First-principles data

Task: estimate the LAK + Boltzmann transport with a constant mean free path result for LuRuGe in Pnma, no. 62 (r²SCAN meta-GGA geometry, axes labelled c, a, b from longest to shortest) (remark: the same calculation in r2SCAN missed its lab check; so anisotropic that a polycrystal's value can lie far from the mean).
Answer: apparent carrier density from the size of the mean Hall coefficient at 295 K 1.27 ×10²² cm⁻³ and Hall mobility at 295 K per nm of mean free path 3.30 cm²/(V s)

Q: What does HSE06 + Boltzmann transport with a constant mean free path give for CuCo2S4 in Fd-3m (r2SCAN structure) (remark: the same calculation in r2SCAN missed its lab check)?
A: The apparent carrier density from the size of the mean Hall coefficient at 295 K is 0.916 ×10²² cm⁻³ and the Hall mobility at 295 K per nm of mean free path is 3.31 cm²/(V s).

Task: estimate the LAK + Boltzmann transport with a constant mean free path result for Li2PdSb in F-43m (r2SCAN structure) (remark: the same calculation in r2SCAN missed its lab check).
Answer: apparent carrier density from the size of the mean Hall coefficient at 295 K 2.43 ×10²² cm⁻³ and Hall mobility at 295 K per nm of mean free path 2.19 cm²/(V s)

Q: What does r²SCAN + Boltzmann transport with a constant mean free path give for ScRe2O6 in P2_1/c, no. 14 (r²SCAN geometry, b < c < a setting) (remark: this method missed its lab check; so anisotropic that a polycrystal's value can lie far from the mean)?
A: The apparent carrier density from the size of the mean Hall coefficient at 295 K is 1.41 ×10²² cm⁻³ and the Hall mobility at 295 K per nm of mean free path is 1.63 cm²/(V s).

Task: estimate the LAK + Boltzmann transport with a constant mean free path result for SrPtGe in P2_13, no. 198 (r2SCAN-relaxed structure) (remark: the same calculation in r2SCAN missed its lab check).
Answer: apparent carrier density from the size of the mean Hall coefficient at 295 K 0.539 ×10²² cm⁻³ and Hall mobility at 295 K per nm of mean free path 2.78 cm²/(V s)

Task: estimate the PBEsol + Boltzmann transport with a constant mean free path result for YGa2 in P6/mmm, no. 191 (r2SCAN-relaxed structure) (remark: the same calculation in r2SCAN missed its lab check; the lattice has imaginary phonons at 295 K in one or more functionals).
Answer: apparent carrier density from the size of the mean Hall coefficient at 295 K 5.12 ×10²² cm⁻³ and Hall mobility at 295 K per nm of mean free path 0.826 cm²/(V s)

Q: What does HSE06 + Boltzmann transport with a constant mean free path give for Ca6Ag16N in Im-3m, no. 229 (r2SCAN-relaxed structure) (remark: the same calculation in r2SCAN missed its lab check; the mean Hall coefficient's sign depends on the scattering that is assumed)?
A: The apparent carrier density from the size of the mean Hall coefficient at 295 K is 0.455 ×10²² cm⁻³ and the Hall mobility at 295 K per nm of mean free path is 5.40 cm²/(V s).

Task: estimate the HSE06 + Boltzmann transport with a constant mean free path result for Li3Pb in Fm-3m (r2SCAN structure) (remark: the same calculation in r2SCAN missed its lab check).
Answer: apparent carrier density from the size of the mean Hall coefficient at 295 K 2.53 ×10²² cm⁻³ and Hall mobility at 295 K per nm of mean free path 1.93 cm²/(V s)

Q: What does r²SCAN + Boltzmann transport with a constant mean free path give for La2MgCu2 in P4/mbm (r2SCAN structure) (remark: this method missed its lab check)?
A: The apparent carrier density from the size of the mean Hall coefficient at 295 K is 3.62 ×10²² cm⁻³ and the Hall mobility at 295 K per nm of mean free path is 1.07 cm²/(V s).

Task: estimate the PBEsol + Boltzmann transport with a constant mean free path result for Hf2Ge in I4/mcm, no. 140 (r2SCAN-relaxed structure) (remark: the same calculation in r2SCAN missed its lab check; so anisotropic that a polycrystal's value can lie far from the mean).
Answer: apparent carrier density from the size of the mean Hall coefficient at 295 K 1.08 ×10²² cm⁻³ and Hall mobility at 295 K per nm of mean free path 3.15 cm²/(V s)

Task: estimate the HSE06 + Boltzmann transport with a constant mean free path result for LuRu3B2 in P6/mmm, no. 191 (r2SCAN-relaxed structure) (remark: the same calculation in r2SCAN missed its lab check).
Answer: apparent carrier density from the size of the mean Hall coefficient at 295 K 4.62 ×10²² cm⁻³ and Hall mobility at 295 K per nm of mean free path 1.31 cm²/(V s)

Task: estimate the r²SCAN with spin–orbit coupling + Boltzmann transport with a constant mean free path result for CoAs2 in Pnnm (r2SCAN structure, axes c < a < b) (remark: the same calculation in r2SCAN missed its lab check; so anisotropic that a polycrystal's value can lie far from the mean).
Answer: apparent carrier density from the size of the mean Hall coefficient at 295 K 15.4 ×10²² cm⁻³ and Hall mobility at 295 K per nm of mean free path 0.174 cm²/(V s)